otherwise clean GaAs(111)A-2×2, reaction C2H5* → H* + C2H4(g) (β-hydride elimination; the group's β H atom goes to a surface Ga atom that is two bonds from its site) at two bonded surface atoms (Ga-C2H5 and bare As), lateral cell area of 1.66 nm² by r²SCAN+rVV10 => TS distance between the H and Ga atoms that become bonded 1.66 Å, TS bond length of the C–H bond that is cleaved 1.77 Å, R(Ga-C) in the transition-state geometry, shorter of the two bonds broken 2.35 Å, transition-state interatomic distance of the Ga–C bond broken in the reaction, larger of two values 3.30 Å, lower bound on the imaginary vibrational wavenumber of the transition state 629 cm⁻¹